MgN2O8Sn [C2/m] by DFT-PBEsol -> volume 10.2 Å³/atom
Ag5Mg4Sr [P4/mmm] by DFT-PBEsol -> density 6.127 g/cm³, mean distance to the nearest neighbour 2.891 Å, lattice constant a 3.417 Å, lattice constant c 16.81 Å, mean distance from the Mg site to its 14 nearest neighbours 3.078 Å
Pt2CoAl3 [P4/mmm], on the lattice of Rh2CoAl3 by DFT-PBEsol -> mean distance to the nearest neighbour 2.511 Å, mean distance from the Pt site to its 14 nearest neighbours 2.735 Å
Al3BGaP5 [R3m], +1% equibiaxial strain in (10-10) by evGW0@r2SCAN -> calculated band gap 2.01 eV
BeMgMn2Te4 [Cm], +1.5% [010] uniaxial strain by DFT-PBEsol -> lattice constant a 7.262 Å, lattice constant b 4.344 Å, lattice constant c 14.58 Å, density 4.796 g/cm³, mean distance to the nearest neighbour 2.587 Å, shortest distance from Mg to its first shell of neighbours 2.723 Å
AlAs3Ga2 [I-4m2], +1.2% equibiaxial strain in (001) by GW (G0W0 from PBE) -> calculated band gap 1.52 eV
CoLaNi4 [Cmmm] by DFT-r2SCAN -> volume 14.2 Å³/atom
Pd6AuCu2Sn3 [Pmmm], -1.5% biaxial strain in the (010) plane by SevenNet-0 (machine-learned potential) -> energy relative to the unstrained cell 3.099 meV/atom, mean in-plane stress, positive in tension -2.099 GPa
2H-NbS2, initial structure trigonal prismatic 2H by rVV10 -> density of states within about 0.2 eV of the Fermi level 0.961 states/eV per atom, shear modulus (Hill average) 20.47 GPa, Young's modulus (Hill average) 54.24 GPa, elastic constant C11 163.6 GPa, elastic constant C12 63.40 GPa, elastic constant C13 12.82 GPa
Mo2Nb3W2 [R-3m] by DFT-r2SCAN -> density of states within about 0.2 eV of the Fermi level 0.502 states/eV per atom
GeLi8O8Sn [Amm2] by DFT-HSE06 -> calculated smallest direct gap 5.051 eV, median energy of the optical transitions 11.61 eV
Hf4ZrS8Te2 [P3m1] by rVV10 -> formation energy -1.50 eV/atom
AsNa3S4 [I-42m] by DFT-HSE06 -> calculated band gap 3.47 eV
Cl3CuFeI [P1] by DFT-PBEsol (remark: not the ground state) -> lattice constant a 5.580 Å, lattice constant b 5.854 Å, lattice constant c 6.364 Å, density 3.485 g/cm³, mean distance to the nearest neighbour 2.269 Å
Au5Rh [C2/m] by N12 -> density of states within about 0.2 eV of the Fermi level 0.671 states/eV per atom
Co3Ni2 [P4/mmm] by DFT-PBEsol -> lattice constant a 2.433 Å, lattice constant c 17.57 Å, density 9.387 g/cm³, mean distance to the nearest neighbour 2.433 Å, shortest distance from Co to its first shell of neighbours 2.433 Å, longest distance from Co to its first shell of neighbours 2.470 Å